DFT results

cobalt phosphosulphide (CoPS) [Pca2<sub>1</sub>] was studied in PET-OMat-S (machine-learned potential), where its modulus of rigidity (Hill average) equals 112.2 GPa, its polycrystalline Young's modulus (Hill) equals 269.6 GPa, its Poisson's ratio (Voigt–Reuss–Hill average) equals 0.202, its longitudinal sound speed in the polycrystalline material equals 7.663 km s⁻¹, its v<sub>t</sub> (polycrystal) equals 4.685 km s⁻¹ and its Debye temperature (elastic) equals 651.6 K.
Within SevenNet-l3i5 (machine-learned potential), Sc<sub>2</sub>MnCuSn<sub>4</sub> [Amm2] is found to have a modulus of rigidity (Hill average) of 10.45 GPa, a polycrystalline Young's modulus (Hill) of 29.67 GPa, a Poisson's ratio (Voigt–Reuss–Hill average) of 0.419, a longitudinal sound speed in the polycrystalline material of 3.332 km s⁻¹, a v<sub>t</sub> (polycrystal) of 1.243 km s⁻¹ and a Debye temperature (elastic) of 152.3 K.
CsBe4As3 [P4/mmm] was studied in SevenNet-0 (machine-learned potential), where its modulus of rigidity (Hill average) equals 19.21 GPa, its polycrystalline Young's modulus (Hill) equals 49.87 GPa, its C<sub>11</sub> equals 84.24 GPa, its C<sub>12</sub> equals 27.37 GPa, its C<sub>13</sub> equals 28.20 GPa and its C<sub>33</sub> equals 47.71 GPa.
Within PET-OMat-S (machine-learned potential), Fe<sub>2</sub>Pd<sub>2</sub>Ni<sub>3</sub> [C2/m] is found to have a modulus of rigidity (Hill average) of 90.50 GPa, a polycrystalline Young's modulus (Hill) of 224.8 GPa, a Poisson's ratio (Voigt–Reuss–Hill average) of 0.242, a longitudinal sound speed in the polycrystalline material of 5.183 km s⁻¹, a v<sub>t</sub> (polycrystal) of 3.025 km s⁻¹ and a Debye temperature (elastic) of 436.2 K.